Computed values

Compound; Symmetry; System; Functional; Result
AlZr4N3; P63/mmc; -; DFT (PBEsol); net magnetic moment μ 0.0 μ_B/atom
In5CuTe8; P-42m, tetragonal; -; strained cells' stresses (r2SCAN+rVV10); longitudinal elastic constant c_l (input to AMSET) 52 GPa
Ti2SbO2; I4/mmm, tetragonal; -; r2SCAN meta-GGA; "highest magnetic moment on any atom 0.49 Bohr magnetons; μ_0M 0.00 T; abs((N_↑ − N_↓)/(N_↑ + N_↓)) at E_F 0.00 %; energy advantage of parallel spin alignment over the best alternative arrangement -38 meV per magnetic atom"
V8N; P4_2/mnm, tetragonal; -; r2SCAN meta-GGA; "density 6.29 g/cm³; energy relative to competing phases -13 meV atom⁻¹; E_coh per atom 5.05 eV/atom; density of states at the Fermi level 0.96 per eV per atom"
Al2ZnGeN4; Pmn2_1, orthorhombic; start: r²SCAN, carriers: holes; G₀W₀@r2SCAN, with spin-orbit coupling where it matters, at 300 K; DOS mass of holes m_dh from G0W0 quasiparticle bands 3.56 m0
Cu2Y3; P4/mbm, tetragonal; -; r2SCAN+rVV10; "density 5.62 g/cm³; energy relative to competing phases 43 meV atom⁻¹; E_coh per atom 4.40 eV/atom; density of states at the Fermi level 0.94 per eV per atom"
NaGeTe2; P-1, triclinic; -; r2SCAN meta-GGA; r2SCAN-BTE phonon thermal conductivity at room temperature, maximised over all directions 1.36 W m⁻¹ K⁻¹
Ta2SbO6F; Imma, orthorhombic; -; G₀W₀@r2SCAN (with r2SCAN's spin-orbit coupling added); "minimum vertical band gap from one-shot GW with spin-orbit coupling 3.58 eV; theoretical ΔE_g (direct minus fundamental, SOC-corrected G0W0) 0.05 eV"